Relaxed structures from a DFT study of the gas-phase abstraction NbF5 + GeH3 → NbF4 + GeH3F

They can include metastable forms and fragments. Learned potentials proposed many of the starting structures.

The products' complex (5 F, 1 Ge, 3 H and 1 Nb atoms, doublet), relaxed in ωB97X-D3(BJ):
10
pbc="F F F"
Nb -0.249 0.665 1.522
F 1.303 -0.068 2.255
F -1.088 1.011 3.175
F -0.734 2.288 0.735
F 0.862 0.377 -0.428
F -1.21 -0.723 0.625
Ge 0.336 -0.733 -1.759
H 1.404 -0.427 -2.81
H -1.058 -0.256 -2.142
H 0.434 -2.134 -1.172

The reactants' complex (5 F, 1 Ge, 3 H and 1 Nb atoms, doublet), relaxed in ωB97X-D3(BJ):
10
pbc="F F F"
Nb -0.055 -0.834 1.014
F -0.711 0.743 1.764
F -0.201 -2.027 2.404
F 1.654 -0.127 1.248
F 0.668 -1.886 -0.349
F -1.705 -1.007 0.153
Ge 0.08 1.108 -1.339
H 1.484 1.716 -1.284
H -1.046 2.103 -1.055
H -0.168 0.213 -2.555
